DFT results

crystal  symmetry  functional  spectral reflectance R(λ) at 450 nm [%]  spectral reflectance R(λ) at 550 nm [%]  spectral reflectance R(λ) at 633 nm [%]  spectral reflectance R(λ) at 650 nm [%]
HfPdCuAl  P-6m2  DFT (r2SCAN)  44  46  44  44
Sr2AuO3  Immm  DFT (r2SCAN)  20  21  38  40
SrCaGe2  Pmc2_1  DFT (r2SCAN)  41  47  41  40
MgIn  R-3m  DFT (r2SCAN)  83  78  64  71
TaFe4In  F-43m  DFT (r2SCAN)  52  56  54  54
La2Ta2O5Se2  I4/mmm  DFT (r2SCAN)  14  11  8  7
CeGdAs  I4/mmm  DFT (r2SCAN)  45  43  45  45
Ba2PdPt3Al4  P-4m2  DFT (r2SCAN)  55  61  66  67
SrPdCuGa2  P4/nmm  DFT (r2SCAN)  60  71  76  76
MgHfAs2  R-3m  DFT (r2SCAN)  29  45  57  57
PdAg2Zn3  P4/mmm  DFT (r2SCAN)  43  85  92  93
Mo3CrB4  Amm2  DFT (r2SCAN)  48  57  59  59